Computed values

crystal	symmetry	system	functional	remark	result
SiO2(101) surface (α-cristobalite) bearing 4.9 OH/nm² as single silanols	-	reaction O-Si(OEt)3* + H2O → O-Si(OH)(OEt)2* + EtOH (co-reactant's ligand exchange; following O-H* + Si(OEt)4 → O-Si(OEt)3* + EtOH; the grafted Si is bonded to one O of the surface), surface supercell of 1.63 nm²	rev-vdW-DF2//r2SCAN+rVV10	not checked against measurements	adsorption energy before reaction (negative if bound) -0.70 eV; reaction energy (from the separated reactants to the separated products) 0.29 eV; reaction energy (from the separated reactants to the separated products, at the best site found) 0.13 eV; reaction energy (from the separated reactants to the adsorbed products, before desorption) 0.01 eV; desorption energy of the gaseous product 0.28 eV
bare HfN(100)	-	recoil ejection of N from the surface, kick along the outward normal to the N atom, which has 5 N-Hf bonds to the surface and is outermost, 0.82 nm² cell at 0 K, one trajectory after a recoil of 9.171 eV	r2SCAN molecular dynamics	-	rise of the N (at 4.86 fs) 0.54 Å; rise of the N (at 10.07 fs) 1.07 Å; rise of the N (at 14.99 fs) 1.52 Å; rise of the N (at 22.26 fs) 2.04 Å; rise of the N (at 32.68 fs) 2.57 Å; rise of the N (at 45.15 fs) 3.00 Å
Ir(111)-(2×2) with 0.25 ML of O in fcc sites	-	Si atom (in SiH2; bonded to 2 H, and to O and Ir of the surface) of reacted SiH4 (split into SiH2 (on Ir and O) and 2 × H (on Ir)), surface coverage 0.98 nm⁻²	r2SCAN ΔSCF on r2SCAN+rVV10 geometries	not checked against measurements; other products may be lower	core-level Si 2p3/2 binding-energy shift (relative to Si bonded to 4 H in gaseous SiH4, after adding the adsorbate-free surface's work function) -1.36 eV; initial-state part of the Si 2p3/2 shift (relative to Si bonded to 4 H in gaseous SiH4, after adding the adsorbate-free surface's work function) 1.66 eV; final-state (screening) part of the Si 2p3/2 shift (relative to Si bonded to 4 H in gaseous SiH4, after adding the adsorbate-free surface's work function) -3.02 eV
gas-phase protolysis Mo(CH2CHCH2)Cp(CO)2 + HCl → MoCpCl(CO)2 + CH3CHCH2	-	-	ωB97X-D3(BJ)	-	transition-state entropy at 298 K and 1 bar (relative to the separated reactants, singlet path, step 1 of 2) -144.0 J/(mol K); zero-point contribution to the transition-state enthalpy (relative to the separated reactants, singlet path, step 1 of 2) 1.4 kJ/mol
quartz-type GeO2	-	P_Ge, charge +1, atom: Ge with 4 O at 1.73 to 1.82 Å, 3.1 Å from the defect	r2SCAN ΔSCF	such values missed their lab check	core-level Ge 2p binding-energy shift (relative to the perfect crystal) 1.04 eV; initial-state part of the Ge 2p shift (relative to the perfect crystal) 1.01 eV; final-state (screening) part of the Ge 2p shift (relative to the perfect crystal) 0.03 eV
fluorinated bixbyite In2O3(111), with 3.4 F per nm²	-	reaction InH2* + F* + H2(g) → InH3* + HF(g) at a top In atom (originally bonded to 3 O and 3 F), 1.78 nm² cell	HSE06-D3(BJ)//r2SCAN+rVV10	not checked against measurements; a state may be metastable	reaction energy of the ligand's uptake 1.35 eV
bare NiSi(010), in the setting Pnma, whose b is the shortest axis	-	I atom (bonded to Si of the surface) of reacted SiH2I2 (split into SiH2 (on Ni and Si), I (on Ni) and I (on Si)), coverage 0.89 per nm²	PBEsol ΔSCF on r2SCAN+rVV10 geometries	its lab check passed, but had no case like this; the thin slab distorts; the surface is metastable, as it has a lower form; other products may be lower	core-level I 3d5/2 binding energy (from the Fermi level, calibrated to one measured line) 619.28 eV
decomposition of surface-bound CH3CH(CH3)OH to surface-bound CH3C(CH3)OH and hydrogen adatom on W(110)	-	-	harmonic transition-state theory on r2SCAN+rVV10//rev-vdW-DF2	the same calculation in rev-vdW-DF2 missed its lab check on barriers	log10 of the forward rate constant in s⁻¹ (200 °C) 5.0; log10 of the forward rate constant in s⁻¹ (300 °C) 6.2; log10 of the forward rate constant in s⁻¹ (400 °C) 7.1; log10 of the backward rate constant in s⁻¹ (300 °C, per site at unit coverages) 2.1; log10 of the reaction probability per collision from the gas (300 °C) -0.4
vacant Si site near the boundary between Si3N4 and a Si(001) substrate	-	1.1 Å deep in the Si from interface 2, site with 2 N and 2 Si bonds	hybrid DFT (HSE06)	one site in one model; this method missed its lab check	isotropic Si-29 hyperfine coupling of the atom with the most spin (charge state +1) -233.9 MHz
the reaction Co(tmeda)(C2H5)Cl* + H* → Co(tmeda)Cl* + C2H6* on Al/Co-terminated CoAl(110)	-	tmeda: tetramethylethylenediamine	rev-vdW-DF2	the program warned about an electronic state	Co-C distance in the transition state (breaking bond) 2.14 Å; C-H distance in the transition state (forming bond) 1.41 Å; magnitude of the transition state's imaginary frequency (rigid slab) 724 cm-1; net Bader charge on the adsorbate in the transition state -0.09 e; zero-point correction to the forward barrier 0.08 eV
bond-breaking step MoOCl4* → MoCl4* + O* on hydrogen-precovered molybdenum (321), 10.8 H nm⁻²	-	A = 1.11 nm²	optB88-vdW//rev-vdW-DF2	the same calculation in rev-vdW-DF2 missed its lab check on clean surfaces' barriers; the barrier may be too high, as the path starts above the reactants' lowest state; the layer rearranges into a higher form than its reference, and a lower one may exist; the clean surface's value is doubtful; further bonds break past the saddle	energy of the transition state less that on the clean surface, both relative to the gas 1.91 eV
amorphous HfO2 with 6.7 OH per nm²	-	reaction [C2H5S]* + HfCp(NMe2)3 → NMe2* + [C2H5S]Hf(C5H5)(NMe2)2 (HfCp(NMe2)3 = (cyclopentadienyl)tris(dimethylamido)hafnium) at a full inhibitor layer of ethanethiol (bound by EtSH + OH* → C2H5S* + H2O; 3.3 per nm²), 1.19 nm² cell	optB88-vdW//r2SCAN+rVV10	not checked against measurements; an unconfirmed saddle; one patch of a glass that a learned potential made	transition-state energy (relative to the separated reactants) 0.27 eV; activation barrier (from the adsorbed state) 1.41 eV
hydroxylated α-Al2O3(0001), with 15.3 bridging OH per nm²	-	Zr atom (bonded to 4 Br, and to 3 O of the surface) of intact adsorbed ZrBr4, coverage 0.73 per nm²	r2SCAN on r2SCAN+rVV10 geometries	-	Bader charge of Zr (ground state) 2.41 e; Bader charge of Zr (with the core hole, counting its charge) 2.27 e; adsorbate's gain of Bader electrons with the core hole (which overstates the charge transfer) 0.33
CoSi	P213	Ga on Co's site	DFT-PBEsol	not checked against measurements; may not be converged with the cell's size	formation energy relative to that of Ga's most stable site (extreme Co-rich limit, where a native defect costs no energy) 4.27 eV; formation energy relative to that of Ga's most stable site (extreme Si-rich limit, where a native defect costs no energy) 0.20 eV; formation energy relative to that of Ga's most stable site (chemical potentials midway between their two extremes) 2.24 eV
hydrogenated amorphous silicon carbide (SiC:H) with 42% H (modelled as Si40C44H60)	-	reaction Si-Si + H2O → Si-OH + H-Si of one molecule with one Si-Si bond, at one 2.4 Å bond picked for a low transition state, with the attacked Si bonded to 3 C and 1 Si, and the leaving Si to 3 C and 1 Si at angles of 96°, 101° and 118° to the bond	PBE0-D3(BJ) on r2SCAN+rVV10 geometries	the glass is a bond-switching model	computed gap of the cell at Γ (before the molecule comes) 4.32 eV; computed gap of the cell at Γ (with the molecule beside it, before it reacts) 4.32 eV; computed gap of the cell at Γ (at the transition state) 4.37 eV; computed gap of the cell at Γ (in the product) 4.33 eV
the gas-phase ligand exchange WO2Cl2 + SiH3N(CH3)2 → WO2(N(CH3)2)Cl + SiH3Cl	-	-	transition-state theory with Eckart tunneling on PW6B95-D3(BJ)//ωB97X-D3(BJ)	not checked against measurements	log10 of the rate constant in cm³ molecule⁻¹ s⁻¹ (100 °C, high-pressure limit) -18.0; log10 of the rate constant in cm³ molecule⁻¹ s⁻¹ (200 °C, high-pressure limit) -17.6; log10 of the rate constant in cm³ molecule⁻¹ s⁻¹ (300 °C, high-pressure limit) -17.3; log10 of the rate constant in cm³ molecule⁻¹ s⁻¹ (400 °C, high-pressure limit) -17.0
bare, unpassivated (10-10) GaN	-	C atom (in C2H3O2; bonded to 2 O and C) of reacted acetic acid (split into C2H3O2 (on Ga) and H (on N)), surface coverage 1.01 nm⁻²	PBEsol ΔSCF on r2SCAN+rVV10 geometries	not checked against measurements; other products may be lower; less sure, as electrons probably drifted into a level that the hole pulls down	core-level C 1s binding-energy shift (relative to C bonded to 2 O and C in gaseous AcOH) -1.56 eV
clean Si(001)-2×1, strained by +3.0% in its plane, with its top layer of Sb	-	reaction 2 Sb (top layer) → Sb2(g) + a dimer vacancy (desorption of a group V dimer) at the two atoms of one dimer (bare Sb and bare Sb), surface supercell of 2.51 nm²	rev-vdW-DF2//r2SCAN+rVV10	not checked against measurements; for the first to leave a perfect terrace	reaction energy (to the separated products) 5.27 eV
AuCu3-type Pd3Sc	-	crystal structure from r2SCAN	r2SCAN + SOC + Boltzmann transport with a constant mean free path	the same calculation in r2SCAN missed its lab check	ordinary weak-field Hall coefficient at 295 K (negative if electron-like) 2.62 ×10⁻¹⁰ m³/C
gaseous AgH	-	name: silver monohydride	r2SCAN-D4//ωB97X-D3(BJ)	not checked against measurements	vertical ionization energy 9.34 eV; adiabatic ionization energy 9.30 eV; vertical electron affinity 0.62 eV; adiabatic electron affinity 0.66 eV; anion vertical detachment energy 0.69 eV
In-doped layered hexagonal Al0.83Sc0.17N (2.08% of cation sites, layers held flat)	-	fully relaxed, single Al39Sc8InN48 SQS	r2SCAN+rVV10	-	mean Bader charge of Al 2.52 e; mean Bader charge of In 1.66 e; mean Bader charge of Sc 1.88 e; mean Bader charge of N -2.39 e
a-SiOCN containing 11 at.% H (Si40O40N18C10H14 cell)	-	one CO molecule, guest in the most stable position of one cell, its centre 3.09 Å from the nearest atom of the empty glass, nearest guest–host pair C–H at 2.60 Å	PBE0-D3(BJ) on r2SCAN+rVV10 geometries	not checked against measurements; the glass is a bond-switching model; for the intact gas, which may also react with the glass	solution energy (from the free gas, negative if bound) -0.32 eV
Cu2O(100) with 5.6 bridging OH/nm² (model of native copper oxide)	-	reaction [C4H9O3P]H* + Ru(EtCp)2 → [C4H9O3P]Ru(EtCp)* + EtCpH (Ru(EtCp)2 = bis(ethylcyclopentadienyl)ruthenium) at a full inhibitor layer of butylphosphonic acid (bound by BuPO3H2 + OH* → PC4H10O3* + H2O; 5.6 per nm²), 10 Pa gas pressure, 1.43 nm² cell	transition-state theory on optB88-vdW//r2SCAN+rVV10	not checked against measurements; a surface atom is drawn up, over an unknown barrier; from a constrained structure, not a true saddle; with estimated vibrations	log10 of the reaction probability per collision (250 °C) -78.0
[Co(NH2OH)(H2O)5]²⁺ in aqueous solution	-	octahedral, quartet, ligand bound by 1 O on N, protonated at amine N; ligand, in any protonation state: hydroxylamine	ωB97M-V/SMD//B3LYP-D4 with 12 explicit outer waters	-	total intrinsic atomic orbital charge on the outer waters 0.42 e